Q: What does HSE06 (partly with r2SCAN force constants) + T-matrix and Boltzmann transport give for Co replacing Zn (Co_Zn) in wurtzite OZn (charge +1, 4 unpaired electrons, no free-carrier scattering, 1e20 defects/cm³, averaged over directions) (remark: the same calculation in r2SCAN missed its lab check on dopants that give free carriers; the defect's scattering is probably a little low; leaves out scattering by the defect's spin or reorientation; the change in the bonds probably reaches beyond the atoms calculated)?
A: The kL (T = 300 K, boundary scattering length 20 nm) is 10.3 W/(m·K), the kL (T = 300 K, boundary scattering length 100 nm) is 20.4 W/(m·K) and the kL (T = 300 K, boundary scattering length 1000 nm) is 35.3 W/(m·K).

Q: What does PBEsol (partly with r2SCAN force constants) + T-matrix and Boltzmann transport give for Sc on C's site in 4H-SiC in P63mc (4H polytype, hexagonal (h) C site, charge +3, 2 unpaired electrons, Sc relaxed off the site, like an interstitial beside a vacancy, no free-carrier scattering, averaged over directions) (remark: the same calculation in r2SCAN missed its lab check on dopants that give free carriers; the defect's scattering is probably a little low; leaves out scattering by the defect's spin or reorientation; from a small supercell, whose images affect the defect strongly)?
A: The lattice heat conductivity for 1 × 10¹⁷ defects per cubic centimetre at 300 K is 420 W/(m·K), the κL at 300 K with 1 × 10¹⁸ defects/cm³ is 386 W/(m·K), the lattice thermal conductivity at 300 K for a defect concentration of 1 × 10¹⁹ cm⁻³ is 275 W/(m·K) and the lattice thermal conductivity at 300 K for a defect concentration of 1 × 10²⁰ cm⁻³ is 130 W/(m·K).

Task: estimate the PBEsol (partly with r2SCAN force constants) + T-matrix and Boltzmann transport result for Si replacing N (Si_N) in w-AlN (charge +1, 2 unpaired electrons, no free-carrier scattering, 1e20 defects/cm³, averaged over directions) (remark: the same calculation in r2SCAN missed its lab check on dopants that give free carriers; the defect's scattering is probably a little low; leaves out scattering by the defect's spin or reorientation; from a small supercell, whose images affect the defect strongly; sensitive to a small gap between the defect's levels).
Answer: lattice thermal conductivity at 300 K with defect scattering from force-constant changes only 70.5 W/(m·K)

Task: estimate the HSE06 (partly with r2SCAN force constants) + T-matrix and Boltzmann transport result for the N interstitial (N_i) in monoclinic Ga2O3 (neutral, 1 unpaired electron, 1e20 defects/cm³, averaged over directions) (remark: the same calculation in r2SCAN missed its lab check; leaves out scattering by the defect's spin or reorientation).
Answer: LTC at 300 K with the defect modelled as massless and altering only the interatomic force constants 14.6 W/(m·K)